DFT results

crystal & space group & system & functional & result \\
\hline
PrInN2 & Pna21, orthorhombic & - & DFT-r2SCAN & enthalpy of formation -0.74 eV per atom \\
LaScS3 & Pnma, orthorhombic & - & DFT-r2SCAN & atomic volume 22.9 Å3/atom \\
KTl3F6 & R-3, rhombohedral & - & DFT-HSE06 & atomic volume 20.3 Å3/atom \\
KRe3O2N4 & Cm, monoclinic & - & r2SCAN+rVV10 & ρ 8.11 g/cm³; energy above the lowest-energy combination of other phases 28 meV per atom; cohesion energy 5.71 eV per atom \\
CrTiSbO6 & P42nm & - & DFT-r2SCAN & bulk modulus B 223 GPa \\
TaRhSn & P63/mmc, hexagonal & - & DFT-r2SCAN & ρ 12.99 g/cm³; energy above the lowest-energy combination of other phases 233 meV per atom; cohesion energy 5.80 eV per atom; total DOS at the Fermi energy 0.60 per eV per atom \\
Li2Fe2MoO5 & P21 & - & r2SCAN+U & atomic volume 9.8 Å3/atom \\
NbVF6 & P312 & - & r2SCAN+U & magnetization M 0.50 Bohr magnetons per atom \\
LiNi2AlO4 & Cmmm, orthorhombic & - & DFT-r2SCAN & enthalpy of formation -2.07 eV per atom \\
Sm3Pd3Bi4 & I-43d, cubic & - & DFT-r2SCAN & enthalpy of formation -0.87 eV per atom \\
Rb2SbBr6 & Fm-3m, cubic & - & r2SCAN+rVV10 & ρ 4.30 g/cm³; energy above the lowest-energy combination of other phases -25 meV per atom; cohesion energy 2.75 eV per atom; total DOS at the Fermi energy 0.34 per eV per atom \\
LaAgSn(0001) surface & P63mc, hexagonal & - & DFT-r2SCAN & specific surface energy 1.15 J/m² \\
AgAl3Te5 & P1, triclinic & spin-restricted & DFT-r2SCAN & atomic volume 31.6 Å3/atom \\
Lu2NiSn & Fm-3m, cubic & - & DFT-r2SCAN & ρ 10.24 g/cm³; energy above the lowest-energy combination of other phases 216 meV per atom; cohesion energy 4.57 eV per atom; total DOS at the Fermi energy 0.44 per eV per atom \\
CaBe2P2 & P-3m1 & - & DFT-PBE & ρ 2.49 g/cm³; energy above the lowest-energy combination of other phases -165 meV per atom; cohesion energy 4.02 eV per atom \\
Ce2ZnAs4 & P-4m2, tetragonal & - & DFT-PBE & ρ 6.77 g/cm³; energy above the lowest-energy combination of other phases 0 meV per atom; cohesion energy 4.00 eV per atom; total DOS at the Fermi energy 1.60 per eV per atom \\
Rb2LiScF6 & Fm-3m, cubic & - & DFT-r2SCAN & ρ 3.90 g/cm³; energy above the lowest-energy combination of other phases -7 meV per atom; cohesion energy 4.84 eV per atom \\
CaNi2As2 & P4/nmm, tetragonal & - & DFT-r2SCAN & enthalpy of formation -0.72 eV per atom \\
MgSbSe2Br & C2/m, monoclinic & - & DFT-HSE06 & calculated E_gap 2.25 eV \\
KNH2 & P21/m, monoclinic & - & DFT-r2SCAN & calculated E_gap 2.73 eV \\
RbFeF3 & I4/mcm, tetragonal & - & DFT-r2SCAN & ρ 4.56 g/cm³; energy above the lowest-energy combination of other phases 6 meV per atom; cohesion energy 4.29 eV per atom \\
SnIF & Pnma, orthorhombic & - & r2SCAN+rVV10 & atomic volume 28.6 Å3/atom \\
C4N4Se & C2/c & - & r2SCAN+D4 & magnetization M 0.00 Bohr magnetons per atom \\
BiSn2Se2Br3 & Cmc21, orthorhombic & - & r2SCAN+rVV10 & enthalpy of formation -0.63 eV per atom \\
MgSn2Cl6 & R-3 & - & r2SCAN+rVV10 & enthalpy of formation -1.52 eV per atom \\
AgInAt4 & I-4 & - & DFT-HSE06 & atomic volume 50.2 Å3/atom \\
Ga3AsTe3 & Cm, monoclinic & - & r2SCAN+rVV10 & atomic volume 28.3 Å3/atom \\
TaCrSi & Pnma & no spin & DFT-r2SCAN & bulk modulus B 237 GPa \\
Ba2RhIrN2 & C2/m, monoclinic & - & DFT-HSE06 & calculated E_gap 0.17 eV \\
Tl2TeI6 & P21/c, monoclinic & - & DFT-r2SCAN & magnetization M 0.00 Bohr magnetons per atom \\
GdRhF6 & R-3, rhombohedral & - & DFT-r2SCAN & atomic volume 14.9 Å3/atom \\
CsCdAs & P63/mmc, hexagonal & - & DD-RSH-CAM with spin-orbit coupling & calculated E_gap 0.63 eV \\